DFT results

Q: What does r²SCAN give for Zn₄EuBaSi₃Ge (space group Amm2, orthorhombic) ((1+1) SL)?
A: The DOS spin polarization near EF is 58.28 % and the maximum local spin moment is 6.897 μ_B.

Task: estimate the r²SCAN result for EuAgAs (space group P63/mmc).
Answer: DOS spin polarization near EF 98.92 % and maximum local spin moment 6.535 μ_B

Task: estimate the WC result for L21 Fe₂MnSi (remark: doubtful: the average over energy may be far from the value at the Fermi level itself, and can even change the other way).
Answer: DOS spin polarization near EF 83.19 %

Q: What does LDA give for Hf2Ti2Fe3Ir (space group P4mm) (2 + 2 superlattice)?
A: The DOS spin polarization near EF is 12.23 %.

Task: estimate the LDA result for Pb₂Co₃Ba (space group P6/mmm, hexagonal) (remark: doubtful).
Answer: DOS spin polarization near EF -20.81 % and maximum local spin moment 0.205 μ_B